Calculated properties

At the DD-RSH-CAM level, interstitial Zn in AlSb [F-43m] (remark: a lower state may be missing; this method missed its lab check) shows a lower end of the stable charge-state range of 0.00 e.
According to HSE, Ru replacing Ge (Ru_Ge) in α-GeSe [Pnma, No. 62] (remark: a charge may not be stable; a further charge may be stable) has a lower end of the stable charge-state range of -2 e.
According to HSE, Mo replacing Al (Mo_Al) in α-AlF3 has a lower end of the stable charge-state range of -1 e.
At the DD-RSH-CAM level, B replacing N (B_N) in CN4Si2 [Aea2, No. 41] (8b site, CN = 1 (C), d_avg = 1.21 Å) (remark: the carriers may be the host's own; a charge may not be stable) shows a lower end of the stable charge-state range of -2 e.
According to r2SCAN with HSE06 band edges, La replacing Li (La_Li) in ferroelectric LiNbO3 [R3c, No. 161] (remark: a further charge may be stable) has a lower end of the stable charge-state range of 1 e.
At the DD-RSH-CAM level, Sb replacing W (Sb_W) in tungstenite (S2W) [P63/mmc, No. 194] (remark: a charge may not be stable; this method missed its lab check) shows a lower end of the stable charge-state range of -2 e.
According to HSE, a Ru interstitial (Ru_i) in bixbyite In2O3 (remark: a lower state may be missing; a further charge may be stable; this method missed its lab check) has a lower end of the stable charge-state range of 0.00 e.
At the DD-RSH-CAM level, a N interstitial (N_i) in 4H-CSi (remark: a lower state may be missing; this method missed its lab check) shows a lower end of the stable charge-state range of -1 e.
According to r2SCAN with HSE06 band edges, a Ti interstitial (Ti_i) in zinc-blende SeZn [F-43m, No. 216] (remark: a lower state may be missing; a further charge may be stable) has a lower end of the stable charge-state range of 0.00 e.
According to DD-RSH-CAM, Sn replacing Ga (Sn_Ga) in CuAu-I AlAs2Ga (chemically ordered alloy) (remark: a lower state may be missing; a charge may not be stable; a further charge may be stable; this method missed its lab check) has a lower end of the stable charge-state range of -1 e.
According to DD-RSH-CAM, a Ru interstitial (Ru_i) in monoclinic HfO2 (remark: a lower state may be missing; this method missed its lab check) has a lower end of the stable charge-state range of -2 e.
At the HSE level, Ru on Ba's site in tetragonal BaTiO3 [P4mm] (remark: the perfect host is probably unstable at 0 K; a charge may not be stable; a further charge may be stable) shows a lower end of the stable charge-state range of -2 e.
According to DD-RSH-CAM, Zn replacing Y (Zn_Y) in C-type O3Y2 (substitutional on Wyckoff letter d (multiplicity 24), surrounded by 6 oxygen atoms averaging 2.28 Å away) (remark: the carriers may be the host's own; a charge may not be stable; a further charge may be stable; this method missed its lab check) has a lower end of the stable charge-state range of -3 e.
At the DD-RSH-CAM level, a K-for-Zn substitution in GaInZnO4 [R3m] (remark: a lower state may be missing; a further charge may be stable; this method missed its lab check) shows a lower end of the stable charge-state range of -1 e.
At the DD-RSH-CAM level, H replacing Sb (H_Sb) in zinc-blende GaSb (remark: a further charge may be stable) shows a lower end of the stable charge-state range of -2 e.
According to HSE, Ce replacing Al (Ce_Al) in α-Al2O3 (remark: not checked against measurements) has a lower end of the stable charge-state range of 0.00 e.
At the HSE level, K replacing Zr (K_Zr) in monoclinic O2Zr shows a lower end of the stable charge-state range of -3 e.
At the HSE level, Ta on Ga's site in zinc-blende GaAs [F-43m] shows a lower end of the stable charge-state range of 0.00 e.
At the r2SCAN with HSE06 band edges level, a Fe interstitial (Fe_i) in wurtzite InN (remark: a lower state may be missing; a further charge may be stable; this method missed its lab check) shows a lower end of the stable charge-state range of 1 e.
According to r2SCAN with HSE06 band edges, interstitial Zn in wurtzite BeO [P63mc] (remark: a lower state may be missing; a further charge may be stable) has a lower end of the stable charge-state range of -4 e.
According to HSE, vanadium replacing Si in sinoite (N2OSi2) (remark: the carriers may be the host's own; a charge may not be stable; this method missed its lab check) has a lower end of the stable charge-state range of -2 e.
According to r2SCAN with HSE06 band edges, an As interstitial (As_i) in rutile O2Ti (remark: a lower state may be missing; a further charge may be stable) has a lower end of the stable charge-state range of 0.00 e.
According to HSE, As replacing N (As_N) in Al7N8Sc [Cm, No. 8] (ordered compound, not a random alloy, Wyckoff site 2a, 4 × Al at d_avg = 1.94 Å) (remark: a further charge may be stable) has a lower end of the stable charge-state range of 0.00 e.
According to HSE, Mo replacing Si (Mo_Si) in hafnon (HfO4Si) (remark: a further charge may be stable; the carriers may be the host's own; a charge may not be stable) has a lower end of the stable charge-state range of -4 e.
At the HSE level, Ni on B's site in h-BN [P63/mmc] (remark: a charge may not be stable; this method missed its lab check) shows a lower end of the stable charge-state range of -2 e.
At the DD-RSH-CAM level, interstitial Ta in GeSi3 [P-4m2] (an ordered alloy) (remark: a lower state may be missing; this method missed its lab check) shows a lower end of the stable charge-state range of 0.00 e.
According to r2SCAN with HSE06 band edges, Sr replacing Ge (Sr_Ge) in zinc-blende GeSi (remark: a further charge may be stable; a charge may not be stable) has a lower end of the stable charge-state range of -2 e.
At the DD-RSH-CAM level, W on Y's site in rhombohedral YOF [R-3m] (remark: the carriers may be the host's own; a charge may not be stable) shows a lower end of the stable charge-state range of -5 e.
According to r2SCAN with HSE06 band edges, a Ta interstitial (Ta_i) in β-N4Si3 (remark: a lower state may be missing) has a lower end of the stable charge-state range of -1 e.
At the DD-RSH-CAM level, La on Zr's site in HfZrO4 [P21] (an ordered alloy) (remark: this method missed its lab check) shows a lower end of the stable charge-state range of -1 e.
According to DD-RSH-CAM, a substitutional Ba atom (Ba_Si) in Si-I (remark: a charge may not be stable) has a lower end of the stable charge-state range of -2 e.
At the r2SCAN+rVV10 with HSE06 band edges level, a Mn interstitial (Mn_i) in 2H-MoS2 [P63/mmc, No. 194] (remark: a lower state may be missing; a charge may not be stable) shows a lower end of the stable charge-state range of -2 e.